Simulation summary

With HSE06, we obtain for aluminum and tantalum co-doped tetragonal-phase ZrO2 (P42/nmc), at 6.25% and 6.25% of cation sites, respectively (fully relaxed, single Zr28Al2Ta2O64 SQS) (remark: the same calculation in r2SCAN+rVV10 missed its lab check; the tetragonal cell is distorted, and is tetragonal only on average; the cell is held, and may deform if free; functionals disagree widely) a mean strain-clamped static permittivity, electronic plus ionic of 27.9, a smallest principal component of the clamped static dielectric tensor of 17.6, an intermediate principal static dielectric constant at constant strain of 31.2 and a largest principal static dielectric constant at fixed strain of 34.7. With LDA, we obtain for tetragonal (P42/nmc) ZrO2 with Si on 6.25% of the cation sites (clamped to the polar phase's (111) plane at -2% biaxial strain, in its own lowest orientation, one quasi-random Zr30Si2O64 cell) (remark: the same calculation in r2SCAN+rVV10 missed its lab check; functionals disagree widely) a mean strain-clamped static permittivity, electronic plus ionic of 41.0, a clamped out-of-plane static dielectric constant, with the fourfold axis tilted about 55° from the normal of 50.5, a smallest principal component of the clamped static dielectric tensor of 20.7, an intermediate principal static dielectric constant at constant strain of 35.6 and a largest principal static dielectric constant at fixed strain of 66.7. Calculations on C-doped m-HfO2 (P21/c), 6.25 cat% C (fully relaxed, single Hf30C2O64 SQS) with r2SCAN+rVV10 yield a mean strain-clamped static permittivity, electronic plus ionic of 16.2, a smallest principal component of the clamped static dielectric tensor of 14.2, an intermediate principal static dielectric constant at constant strain of 16.8 and a largest principal static dielectric constant at fixed strain of 17.5. With GGA-PBEsol, we obtain for Ga-substituted m-phase ZrO2 (P21/c) with a Ga cation fraction of 6.25% and a compensating O-vacancy fraction of 1.56% (in-plane cell vectors of the polar phase's (001) plane scaled by 0% biaxial strain, own orientation of lowest energy, one special quasi-random Zr30Ga2O63 cell) (remark: not checked against measurements) a mean strain-clamped static permittivity, electronic plus ionic of 20.5, a clamped out-of-plane static dielectric constant with the long axis normal to the film and the 2-fold axis in-plane of 17.4, an average high-frequency dielectric constant ε_∞ of 5.25, a smallest principal component of the clamped static dielectric tensor of 17.1, an intermediate principal static dielectric constant at constant strain of 21.9 and a largest principal static dielectric constant at fixed strain of 22.5. Calculations on polar orthorhombic (Pca21) ZrO2 with Y on 6.25% of the cation sites and Nb on 6.25% of the cation sites ((001) film, in-plane biaxial strain -2%, a single quasi-random Zr28Y2Nb2O64 configuration) with GGA-PBEsol (remark: not checked against measurements) yield a mean strain-clamped static permittivity, electronic plus ionic of 25.5, a κ along the surface normal of the film (static, fixed strain) of 27.5, an average high-frequency dielectric constant ε_∞ of 5.57, a clamped static relative permittivity along a (long axis) of 21.9, a strain-clamped static dielectric constant ε_bb of 27.0 and a static dielectric constant parallel to the polarization axis c at constant strain of 27.5. Calculations on anatase TiO2:La,P (1 La and 1 P at Ti sites, 8-formula-unit cell) (most stable configuration found, cell and ions fully relaxed, P1 symmetry, ideal anatase axes (a ≤ b), single-domain response at fixed strain, T = 0 K) with r2SCAN+rVV10 with PBEsol's Born charges and ε∞ (remark: this method missed its lab check; the anatase cell is probably only metastable; the anatase cell is partly reconstructed) yield a mean zero-frequency dielectric permittivity ε(0) of 28.0, a zero-frequency relative permittivity along a of 37.7, a static permittivity in the b direction of 28.4 and a static relative permittivity along the c axis of 18.0. Calculations on vacancy-compensated Ga-doped Pca2₁ Hf0.5Zr0.5O2, Ga on 12.5% of cation sites and vacancies on 3.12% of O sites ((001) film, in-plane biaxial strain 0%, a single quasi-random Hf14Zr14Ga4O62 configuration) with r2SCAN+rVV10 (remark: not checked against measurements) yield a mean strain-clamped static permittivity, electronic plus ionic of 23.6, a κ along the surface normal of the film (static, fixed strain) of 27.0, an average high-frequency dielectric constant ε_∞ of 4.73, a clamped static relative permittivity along a (long axis) of 19.6, a strain-clamped static dielectric constant ε_bb of 24.2 and a static dielectric constant parallel to the polarization axis c at constant strain of 27.0. With GGA-PBEsol, we obtain for the perovskite compound CaTiO3 (biaxially strained (110) film, ε = -2%, Pnma structure, a_pc ≤ b_pc, single domain, clamped (constant strain), T = 0 K) (remark: the same calculation in r2SCAN+rVV10 missed its lab check; a very soft mode makes the permittivity uncertain normal to the film; functionals disagree over twofold along one direction; r2SCAN+rVV10 overestimates undoped CaTiO3's permittivity) a mean zero-frequency dielectric permittivity ε(0) of 1330, a static k value in the film thickness direction of 2270, a zero-frequency relative permittivity along a of 1950, a static permittivity in the b direction of 1950 and a static relative permittivity along the c axis of 89.8. Calculations on rocksalt MgO with 1 Mg replaced by Be in a supercell of 16 formula units ((001) film at -1% biaxial strain, space group Cm, pseudocubic axes a ≤ b, single domain at 0 K and fixed strain) with GGA-PBEsol (remark: the same calculation in r2SCAN+rVV10 missed its lab check; r2SCAN+rVV10 misses the rise in permittivity seen in real (Be,Mg)O films) yield a mean zero-frequency dielectric permittivity ε(0) of 10.4, a static k value in the film thickness direction of 11.5, a zero-frequency relative permittivity along a of 9.91, a static permittivity in the b direction of 9.91 and a static relative permittivity along the c axis of 11.5. Calculations on La-doped tetragonal (P42/nmc) HfO2 with La on 12.5% of cation sites and compensating vacancies on 3.12% of O sites (in-plane cell vectors of the polar phase's (111) plane scaled by +2% biaxial strain, own orientation of lowest energy, one special quasi-random Hf28La4O62 cell) with LDA (remark: the same calculation in r2SCAN+rVV10 missed its lab check; the tetragonal cell is distorted, and is tetragonal only on average) yield a mean strain-clamped static permittivity, electronic plus ionic of 26.0, a clamped out-of-plane static dielectric constant, with the fourfold axis tilted about 55° from the normal of 24.8, a smallest principal component of the clamped static dielectric tensor of 24.5, an intermediate principal static dielectric constant at constant strain of 24.9 and a largest principal static dielectric constant at fixed strain of 28.5. With r²SCAN, we obtain for Ca-doped tetragonal (P42/nmc) Hf0.5Zr0.5O2 with Ca on 3.12% of cation sites and compensating vacancies on 1.56% of O sites (in-plane cell vectors of the polar phase's (001) plane scaled by -2% biaxial strain, own orientation of lowest energy, one special quasi-random Zr16Hf15CaO63 cell) (remark: the same calculation in r2SCAN+rVV10 missed its lab check) a mean strain-clamped static permittivity, electronic plus ionic of 57.1, a through-thickness static dielectric constant κ at constant strain, for a film with its fourfold axis along the normal of 19.4, a smallest principal component of the clamped static dielectric tensor of 19.2, an intermediate principal static dielectric constant at constant strain of 57.8 and a largest principal static dielectric constant at fixed strain of 94.4. With LDA, we obtain for tetragonal (P42/nmc) Hf0.5Zr0.5O2 with Al on 6.25% of the cation sites and compensating vacancies on 1.56% of the O sites (clamped to the polar phase's (001) plane at +1% biaxial strain, in its own lowest orientation, one quasi-random Hf15Zr15Al2O63 cell) (remark: the same calculation in r2SCAN+rVV10 missed its lab check; the tetragonal cell is distorted, and is tetragonal only on average) a mean strain-clamped static permittivity, electronic plus ionic of 26.3, a static permittivity normal to the film at fixed strain, with its fourfold axis in the film's plane of 30.4, a smallest principal component of the clamped static dielectric tensor of 18.9, an intermediate principal static dielectric constant at constant strain of 28.6 and a largest principal static dielectric constant at fixed strain of 31.4. With GGA-PBEsol, we obtain for anatase TiO2 co-doped with 1 Ca substituting for Ti and 2 interstitial H per 8 formula units (most stable configuration found, cell and ions fully relaxed, P1 symmetry, ideal anatase axes (a ≤ b), single-domain response at fixed strain, T = 0 K) (remark: the same calculation in r2SCAN+rVV10 missed its lab check; the cell is polar, so this may be a frozen ferroelectric's response) a mean zero-frequency dielectric permittivity ε(0) of 35.6, a zero-frequency relative permittivity along a of 37.4, a static permittivity in the b direction of 46.1 and a static relative permittivity along the c axis of 23.3. With r2SCAN+rVV10, we obtain for Be-substituted m-phase ZrO2 (P21/c) with a Be cation fraction of 3.12% and a compensating O-vacancy fraction of 1.56% (in-plane cell vectors of the polar phase's (001) plane scaled by -2% biaxial strain, own orientation of lowest energy, one special quasi-random Zr31BeO63 cell) (remark: not checked against measurements) a mean strain-clamped static permittivity, electronic plus ionic of 18.8, a clamped out-of-plane static dielectric constant with the long axis normal to the film and the 2-fold axis in-plane of 16.2, an average high-frequency dielectric constant ε_∞ of 4.84, a smallest principal component of the clamped static dielectric tensor of 16.1, an intermediate principal static dielectric constant at constant strain of 19.9 and a largest principal static dielectric constant at fixed strain of 20.3. With r2SCAN+rVV10, we obtain for vacancy-compensated In-doped Pca2₁ HfO2, In on 12.5% of cation sites and vacancies on 3.12% of O sites (fully relaxed, single Hf28In4O62 SQS) a mean strain-clamped static permittivity, electronic plus ionic of 20.7, a clamped static relative permittivity along a (long axis) of 18.5, a strain-clamped static dielectric constant ε_bb of 20.8 and a static dielectric constant parallel to the polarization axis c at constant strain of 22.8. With GGA-PBEsol, we obtain for an anatase cell of 16 TiO2 units in which aluminum replaces 1 of the titanium atoms and fluorine replaces 1 of the oxygen atoms (lowest arrangement found, stress-free, space group Pm, the ideal anatase cell's axes a ≤ b, single domain at 0 K and fixed strain) (remark: the same calculation in r2SCAN+rVV10 missed its lab check) a mean zero-frequency dielectric permittivity ε(0) of 45.6, a zero-frequency relative permittivity along a of 54.7, a static permittivity in the b direction of 55.5 and a static relative permittivity along the c axis of 26.4.